Calculated properties

(11-20)-oriented wurtzite zinc sulfide surface, 7.7-Å-thick slab by HSE06@PBE -> computed minimum direct energy gap 3.756 eV; vs measured: bulk ZnS (2H, P63mc): band gap 3.91 eV (2 K, gap at Gamma)
rhombohedral FePd (iron palladium) (R-3m), (10-10) face, 5.4-Å-thick slab by GGA-PBEsol -> mean NN distance 2.502 Å, separation of the film's two opposite outermost atomic planes 4.658 Å, minimum distance between any two atoms 2.428 Å
alpha-NaH2N (Fddd), neutral N interstitial, 32-atom cell by r²SCAN -> greatest distance moved by any host atom 0.947 Å
MgCdCl4, neutral Cd monovacancy (V(Cd)) in a sheet, 24 atoms per supercell by GGA-PBEsol -> distance between the outermost atomic planes 3.327 Å, mean outward relaxation of the nearest neighbours around the defect -0.182 Å, greatest distance moved by any host atom 0.884 Å
orthorhombic TiGeO4 (Cmmm), neutral O monovacancy (V(O)) (next to 1 Ge and 2 Ti), 24-atom supercell, elemental reference states by GGA-PBE -> formation enthalpy 4.08 eV
hexagonal ScVSe2Te2 (P-6m2), Se-site Bi (Bi(Se)), 1 of 8 replaced by DFT-LDA -> electronic DOS in a window of about ±0.4 eV centered on the Fermi energy 0.783 states/eV per atom, total spin moment ms of the cell 0.000 μ_B, largest local magnetic moment (spin contribution) 0.000 μ_B
Ba2SrSi6 (P-1), neutral Sr vacancy, 36-atom cell, from the pure elements by r²SCAN -> formation enthalpy 2.59 eV
SnMgO2 (Aem2), sheet, 1 layer by rVV10 -> electron affinity (EA) 3.37 eV
(10-10)-oriented trigonal ZrAlN2 surface (P-3m1), 5.2-Å-thick slab by BLYP (remark: doubtful: it includes the strain energy of another functional's geometry) -> surface energy per unit area 1.16 J m⁻²
monoclinic Ge3Si3N8 (Pm), neutral N monovacancy (V(N)) (site 7 of 8), 28 atoms per supercell by GGA-PBEsol -> mean outward relaxation of the nearest neighbours around the defect -0.138 Å, greatest distance moved by any host atom 0.192 Å
hexagonal CsCoCl3 (cesium cobalt trichloride) (P63/mmc) by DFT-LDA -> computed band gap 0.00 eV
beta-GaSe (P63/mmc), neutral Ga-on-Se antisite, 32-atom cell, Se-rich by DFT-LDA (remark: doubtful: it includes the strain energy of another functional's geometry) -> formation enthalpy 3.87 eV
(0001)-oriented quartz-type germanium dioxide surface, 7.7-Å-thick slab by GGA-PBE -> surface energy per unit area 0.78 J m⁻²
monoclinic Ta2NbC3 (C2/m), Nb-site Ti (Ti(Nb)), 1 of 5 replaced by GGA-PBE -> substitutional energy -0.87 eV
monoclinic Al5CuNi4 (C2/m) by GGA-PBEsol -> ΔHf -0.54 eV/atom
monoclinic In2Al3P4As (Cm), In-site Hf (Hf(In)), 1 of 6 replaced by revPBE (remark: doubtful: the moment doesn't fit the electron count, so bands are partly filled on this k-mesh) -> total spin moment ms of the cell 0.667 μ_B, largest local magnetic moment (spin contribution) 0.251 μ_B